| crystal | symmetry | functional | result | experiment |
|---|---|---|---|---|
| trigonal InZnKF6 | P-31c | DFT (r2SCAN) | mean Bader charge (K) 0.92 e; mean Bader charge (Zn) 1.51 e; mean Bader charge (In) 2.18 e; mean Bader charge (F) -0.77 e | - |
| monoclinic ordered Cs0.4Rb0.6F | C2/m | DFT (r2SCAN) | energy above hull 34 meV/atom; cohesive energy 3.63 eV/atom; density 4.16 g/cm³ | - |
| TaPd9Al2 | P4/mmm | DFT (r2SCAN) | mean Bader charge (Ta) 1.64 e; mean Bader charge (Pd) -0.55 e; mean Bader charge (Al) 1.66 e | - |
| hexagonal LaF3 | P63/mmc | DFT (r2SCAN) | energy above hull 19 meV/atom; cohesive energy 6.13 eV/atom; density 5.92 g/cm³ | LaF3 (P-3c1): cohesive energy = 6.13 eV per atom (heats of formation), density = 5.9 g/cm³ (293 K) |
| cubic FeMn22C6 | Fm-3m | DFT (r2SCAN) | mean Bader basin volume (Mn) 10.8 Å³; mean Bader basin volume (Fe) 11.8 Å³; mean Bader basin volume (C) 9.7 Å³ | - |
| tetragonal AuPd6Nb | P4/mmm | DFT (r2SCAN) | mean Bader basin volume (Nb) 12.4 Å³; mean Bader basin volume (Pd) 15.5 Å³; mean Bader basin volume (Au) 17.9 Å³ | - |
| Zr2Pd2Ag | P4/mbm | DFT (r2SCAN) | permittivity at 633 nm (ε1) 2.9; permittivity at 633 nm (ε2) 16 | - |
| rhombohedral Pb3BaK2O8 | R3m | DFT (r2SCAN) | electrons per atom (filled shells, K 3p) 6.0; band centre from the valence band top (filled shells, K 3p) -11.36 eV; electrons per atom (filled shells, Ba 5p) 5.8; band centre from the valence band top (filled shells, Ba 5p) -10.69 eV; electrons per atom (filled shells, Pb 6s) 1.0; band centre from the valence band top (filled shells, Pb 6s) -6.44 eV | - |